Simulation summary

[ωB97M-V//r²SCAN+rVV10] SiCl4(ads) on bare β-phase Si3N4(0001), coverage 0.67 per nm², reacted: split into SiCl3 (on N and Si) and Cl (on Si), 1 Si-Cl bond opened (remark: not checked against measurements; the surface is metastable, as it has a lower form; other products may be lower): energy of reactive adsorption from the gas phase, negative for exothermic adsorption = -3.50 eV
[RPBE-D3//r²SCAN+rVV10] MoCl5 adsorbed on bare α-Al2O3(0001), coverage 0.73 per nm², reacted: split into MoCl4 (on Al and O) and Cl (on Al), 1 Mo-Cl bond opened (remark: not checked against measurements; other products may be lower): energy of reactive adsorption from the gas phase, negative for exothermic adsorption = -2.94 eV
[HSE06-D3//r²SCAN+rVV10] EtSH adsorbed on hydroxylated monoclinic ZrO2(-111), with 4.5 bridging OH per nm², coverage 0.75 per nm², reacted: split into C2H5S (on Zr) and H (on O), 1 S-H bond opened (remark: not checked against measurements; other products may be lower): energy of reactive adsorption from the gas phase, negative for exothermic adsorption = -1.59 eV
[rev-vdW-DF2//r²SCAN+rVV10] GaMe3 adsorbed on dried amorphous SiO2, with strained, exposed Si and 1.4 free OH per nm², coverage 0.69 per nm², reacted: split into GaC2H6 (on O) and CH3 (on Si), 1 Ga-C bond opened (remark: the same calculation in r2SCAN+rVV10 missed its lab check; one small patch, and a learned potential made the glass; the surface is metastable, as it has a lower form; other products may be lower): energy of reactive adsorption from the gas phase, negative for exothermic adsorption = -2.86 eV
[vdW-DF2] O3 on O-terminated TiN(111), with 1 ML O in the next-layer N sites and 1/3 of the O atoms capped by H, coverage 1.08 per nm², reacted: split into O (on Ti) and O2 (on Ti), 1 O-O bond opened (remark: not checked against measurements; an idealized termination; other products may be lower): energy of reactive adsorption from the gas phase, negative for exothermic adsorption = -8.68 eV
[rev-vdW-DF2] CF2 adsorbed on bare β-Mo2N(001), coverage 0.69 per nm², reacted: split into CF (on Mo) and F (on Mo), 1 C-F bond opened (remark: the same calculation in r2SCAN+rVV10 missed its lab check; the surface is metastable, as it has a lower form; other products may be lower): energy of reactive adsorption from the gas phase, negative for exothermic adsorption = -4.84 eV
[r²SCAN+rVV10] atomic H adsorbed on Si(111), with one H on each top Si atom, coverage 0.87 per nm², reacted: H2 (with H from the surface, unbound) (remark: not checked against measurements; other products may be lower): energy of reactive adsorption from the gas phase, negative for exothermic adsorption = -1.20 eV
[vdW-DF2] Ru(0001) with adsorbed Cl2 and no other surface species or termination layer, coverage 0.99 per nm², reacted: split into 2 × Cl (on Ru), 1 Cl-Cl bond opened (remark: the same calculation in r2SCAN+rVV10 missed its lab check): energy of reactive adsorption from the gas phase, negative for exothermic adsorption = -4.48 eV
[RPBE-D3//r²SCAN+rVV10] adsorbed HBr on amorphous HfO2 at an OH coverage of 6.7 groups per nm², coverage 0.84 per nm², reacted: split into Br (unbound) and H (on O), 1 Br-H bond opened (remark: not checked against measurements; one small patch, and a learned potential made the glass; other products may be lower): energy of reactive adsorption from the gas phase, negative for exothermic adsorption = -1.27 eV
[ωB97M-V//r²SCAN+rVV10] atomic O adsorbed on hydroxylated β-Ga2O3(010), with 5.8 terminal OH and 5.8 bridging OH per nm², coverage 0.73 per nm², reacted: O2H (with OH from the surface, on Ga) (remark: not checked against measurements; other products may be lower): energy of reactive adsorption from the gas phase, negative for exothermic adsorption = -1.85 eV
[rev-vdW-DF2//r²SCAN+rVV10] BCl3 on the GaN(0001) surface with 3/4 ML OH and 1/4 ML H2O on the top Ga atoms, coverage 0.95 per nm², reacted: split into BOHCl2 (with OH from the surface, unbound) and Cl (on Ga), 1 B-Cl bond opened (remark: not checked against measurements; the slab has an unscreened polarization field; the surface is metastable, as it has a lower form; other products may be lower): energy of reactive adsorption from the gas phase, negative for exothermic adsorption = -1.75 eV
[ωB97M-V//r²SCAN+rVV10] NH2/Ge(100)-(2×1)-H (one H bonded to each dimer atom), coverage 0.78 per nm², reacted: NH3 (with H from the surface, unbound) (remark: not checked against measurements; other products may be lower): energy of reactive adsorption from the gas phase, negative for exothermic adsorption = -1.95 eV
[rev-vdW-DF2] MoOCl4 on unpassivated C54-TiSi2(001), coverage 0.64 per nm², reacted: split into MoCl2 (on Si and Ti), O (on Si and Ti) and 2 × Cl (on Ti), 1 Mo-O and 2 Mo-Cl bonds opened (remark: not checked against measurements; the thin slab distorts; the surface is metastable, as it has a lower form; other products may be lower): energy of reactive adsorption from the gas phase, negative for exothermic adsorption = -7.20 eV
[RPBE-D3//r²SCAN+rVV10] HI adsorbed on hydroxylated anatase TiO2(001), with 4.7 terminal OH per nm², coverage 0.78 per nm², reacted: split into I (on Ti) and H (on O), 1 I-H bond opened (remark: not checked against measurements; the real surface's reconstruction is left out; other products may be lower): energy of reactive adsorption from the gas phase, negative for exothermic adsorption = -0.69 eV
[vdW-DF2] ClF3 adsorbed on Mo(110), with half a layer of O in threefold hollows (2×1), coverage 0.89 per nm², reacted: split into Cl (on Mo) and 3 × F (on Mo), 3 Cl-F bonds opened (remark: not checked against measurements): energy of reactive adsorption from the gas phase, negative for exothermic adsorption = -11.01 eV
[rev-vdW-DF2//r²SCAN+rVV10] acetylacetone (enol) adsorbed on hydroxylated bixbyite Y2O3(111), with 3.1 bridging OH per nm², coverage 0.52 per nm², reacted: split into C5H7O2 (on Y) and H (on O), 1 O-H bond opened (remark: not checked against measurements; other products may be lower): energy of reactive adsorption from the gas phase, negative for exothermic adsorption = -2.16 eV
[rev-vdW-DF2] H2S adsorbed on W(110)-(2×1)-O with 0.5 ML O in threefold hollows, coverage 0.88 per nm², reacted: split into SH (on W) and H (on W), 1 S-H bond opened (remark: not checked against measurements; other products may be lower): energy of reactive adsorption from the gas phase, negative for exothermic adsorption = -1.90 eV
[RPBE-D3//r²SCAN+rVV10] HF on the unhydroxylated, clean rutile SnO2(110) slab, coverage 0.78 per nm², reacted: split into F (on Sn) and H (on O), 1 F-H bond opened (remark: not checked against measurements; depends on the slab's thickness): energy of reactive adsorption from the gas phase, negative for exothermic adsorption = -1.78 eV
[r²SCAN+rVV10] AlMe3 adsorbed on Si0.5Ge0.5(100)-(2×1), with one Cl on each dimer atom, coverage 0.82 per nm², reacted: split into AlC2H6Cl (with Cl from the surface, on Cl) and CH3 (on Si), 1 Al-C bond opened (remark: not checked against measurements; one random arrangement of the alloy; counts from the monomer, though the vapour can be largely dimers; other products may be lower): energy of reactive adsorption from the gas phase, negative for exothermic adsorption = -1.64 eV
[rev-vdW-DF2] ZnMe2 adsorbed on bare Rh(111), coverage 1.01 per nm², reacted: split into ZnCH3 (on Rh) and CH3 (on Rh), 1 Zn-C bond opened (remark: the same calculation in r2SCAN+rVV10 missed its lab check): energy of reactive adsorption from the gas phase, negative for exothermic adsorption = -1.95 eV